Calculated properties

With DD-r2SCAN, we obtain for an O_{i} center in monoclinic hafnia [#14] (total spin moment of 1 μB in the -1 charge state and 0 μB in the -2 charge state) (remark: one charge is never the lowest (negative U); the host also self-traps holes; such values missed their lab check) a spectral width of the emission at T = 0 K (h⁺ capture, initial q = -2) of 0.52 eV.

Calculations on the (F_{i} + Au_{Si}) complex in diamond cubic silicon [#227] (total spin moment of 0 μB in the +2 charge state and 1 μB in the +1 charge state) with DD-r2SCAN (remark: it has rearranged away from the named sites; such values missed their lab check) yield a PL band width W(0 K) for electron capture by the +2 state of 0.08 eV.

Calculations on a Ru_{i} center in alpha-aluminum oxide [#167] (total spin moment of 1 μB in the -1 charge state and 0 μB in the -2 charge state) with hybrid DFT (HSE06) (remark: one charge is never the lowest (negative U); such values missed their lab check) yield a spectral width of the emission at T = 0 K (h⁺ capture, initial q = -2) of 0.62 eV.

With HISS, we obtain for a Sb_{Si} center in beta-silicon nitride (μ_tot(q = 0) = 1 μB, μ_tot(q = -1) = 0 μB, q = 0 in a metastable atomic configuration) (remark: it has rearranged away from the named sites; one charge is never the lowest (negative U); such values missed their lab check) a PL band width W(0 K) for electron capture by the 0 state of 0.70 eV and a spectral width of the emission at T = 0 K (h⁺ capture, initial q = -1) of 0.68 eV.